First-principles data

With r²SCAN+rVV10 with HSE06 band edges, we obtain for Nb on Ti's site in Ba3TiS5 in I4/mcm (remark: further charges may be stable) an emission FWHM at 300 K for hole capture in charge state 0 of 0.36 eV. With DFT (r2SCAN), we obtain for the (103) tetragonal SrFeCoGe2 surface in I-4m2, tetragonal (top layer Fe, then Ge) a WF of 3.56 eV.